{"formula": "Ce₅P₄S", "sg": "No. 71", "xc": "PBEsol+U", "net magnetic moment μ [μB/atom]": 0.20}
{"formula": "ordered In₀.₅Al₀.₅P₀.₅As₀.₅", "sg": "No. 25", "xc": "MACE-MPA-0 (machine-learned potential)", "V/N [A^3/atom]": 24.9}
{"formula": "Hf₃Ni", "sg": "No. 63", "xc": "PET-OMat-S (machine-learned potential)", "V/N [A^3/atom]": 19.2}
{"formula": "ordered KAlSe₁.₅S₀.₅", "sg": "No. 6", "xc": "DFT (PBEsol)", "V/N [A^3/atom]": 31.4}
{"formula": "HfTi3CN2", "sg": "P1", "case": "-2.4% uniaxial strain along [100]", "xc": "hybrid DFT (HSE06)", "DOS within ~0.4 eV of EF [states/eV per atom]": 0.243, "E_strain [meV per atom]": 7.359, "uniaxial tensile stress (negative in compression) [GPa]": -8.696}
{"formula": "La8Pt2Se2TeS3", "sg": "C2/m", "case": "-0.75% biaxial strain in the (100) plane", "xc": "r2SCAN+SOC", "theoretical E_gap [eV]": 0.00}
{"formula": "Fe2Co5Ni", "sg": "I4/mmm", "case": "-1% uniaxial strain along [001]", "xc": "DFT (r2SCAN)", "DOS within ~0.2 eV of EF [states/eV per atom]": 0.569, "electron spin polarization in an energy window around EF [%]": -58.07, "largest local spin magnetic moment μ_spin [μB]": 2.950, "orbital magnetic moment μL of the most magnetic species [μB]": 0.052, "E_strain [meV per atom]": 0.403, "uniaxial tensile stress (negative in compression) [GPa]": -1.112}
{"formula": "Sn4S4SeTe3", "sg": "P3m1", "case": "+2% biaxial strain in the (0001) plane", "xc": "DFT-LDA", "DOS within ~0.4 eV of EF [states/eV per atom]": 0.296}
{"formula": "Hf₂SiZn₃", "sg": "No. 69", "xc": "DFT (r2SCAN)", "V/N [A^3/atom]": 16.1}
{"formula": "MgCdO2", "sg": "Pmmn", "xc": "DFT (r2SCAN)", "V/N [A^3/atom]": 11.3}
{"formula": "La5As4Bi", "sg": "I4/mmm", "case": "-2% uniaxial strain along [110]", "xc": "DFT (PBEsol)", "theoretical E_gap [eV]": 0.00}
{"formula": "CrInO₂", "sg": "No. 12", "case": "+0.75% biaxial strain in the (010) plane", "xc": "DFT (r2SCAN)", "DOS within ~0.4 eV of EF [states/eV per atom]": 0.053, "largest local spin magnetic moment μ_spin [μB]": 2.831, "E_strain [meV per atom]": 1.458, "⟨σ∥⟩ (tension positive) [GPa]": 2.675}
{"formula": "C₂NbV₂", "sg": "No. 166", "xc": "BEEF-vdW", "V/N [A^3/atom]": 11.2}
{"formula": "ordered Hf₀.₅Zr₀.₅N", "sg": "No. 187", "case": "started as P-6m2", "xc": "revTPSS", "remark": "doubtful", "mean Fermi speed [10⁵ m/s]": 4.781}
{"formula": "NiY₈", "sg": "No. 189", "xc": "DFT-LDA", "DOS within ~0.2 eV of EF [states/eV per atom]": 1.279}
{"formula": "As₂GaInORb₂", "sg": "No. 8", "case": "at 2 GPa", "xc": "PET-OMAD-S+D3(BJ) (machine-learned potential)", "V/N [A^3/atom]": 22.8}
{"formula": "InS₃Sb₃Te₃", "sg": "No. 6", "xc": "rMS-RPBEl", "remark": "doubtful: it includes the strain energy of another functional's geometry", "ΔEf [eV per atom]": -0.15}
{"formula": "As₅B₆Sb", "sg": "No. 6", "case": "-3% biaxial strain in the (100) plane", "xc": "DFT (r2SCAN)", "V/N [A^3/atom]": 13.7}
{"formula": "Al₄AuNiSr₂", "sg": "No. 38", "xc": "DFT (r2SCAN)", "DOS within ~0.2 eV of EF [states/eV per atom]": 0.435}
{"formula": "GaSTeTl", "sg": "No. 156", "case": "+2% biaxial strain in the (0001) plane", "xc": "HSE06+D3(BJ)", "theoretical E_gap [eV]": 0.00}
{"formula": "AgAu₅Co", "sg": "No. 160", "case": "spins ferromagnetic", "xc": "DFT (r2SCAN)", "V/N [A^3/atom]": 16.7}
{"formula": "NiPtRu₂Si₂", "sg": "No. 123", "xc": "DFT (r2SCAN)", "DOS within ~0.2 eV of EF [states/eV per atom]": 0.754, "arithmetic mean of the Voigt and Reuss shear moduli [GPa]": 101.3, "aggregate Young's modulus Y (VRH) [GPa]": 266.5, "single-crystal elastic constant C11 [GPa]": 360.2, "single-crystal elastic constant C12 [GPa]": 173.2, "single-crystal elastic constant C13 [GPa]": 181.8}
{"formula": "MoNb₂O₆Ti", "sg": "No. 146", "case": "on the lattice of TiV2MoO6", "xc": "hybrid DFT (HSE06)", "net magnetic moment μ [μB/atom]": 0.20}
{"formula": "Al₄Ga₂PSb₅", "sg": "No. 156", "xc": "DFT (PBEsol)", "V/N [A^3/atom]": 27.5}